Simulation summary

According to r2SCAN, SrPd2Zn4 (P42/mnm) has a shear elastic modulus of 29 GPa and an elastic modulus (E) of 78 GPa.
At the r2SCAN level, CsCo3O6 (C2/m) shows a shear elastic modulus of 31 GPa and an elastic modulus (E) of 82 GPa.
According to r2SCAN, YZr4N5 (R-3m) has a shear elastic modulus of 156 GPa and an elastic modulus (E) of 385 GPa.
At the r2SCAN level, Sc6SiS4 (C2/m) shows a shear elastic modulus of 56 GPa and an elastic modulus (E) of 139 GPa.
At the r2SCAN+rVV10 level, Ca3Cu2O5 (Immm) shows a shear elastic modulus of 74 GPa and an elastic modulus (E) of 188 GPa.
According to r2SCAN, Ce3Al (P63/mmc) has a shear elastic modulus of 23 GPa and an elastic modulus (E) of 57 GPa.
According to r2SCAN, Ca3Pd4Si4 (Immm) has a shear elastic modulus of 39 GPa and an elastic modulus (E) of 103 GPa.
At the r2SCAN level, double perovskite La2MgIrO6 shows a shear elastic modulus of 66 GPa and an elastic modulus (E) of 174 GPa.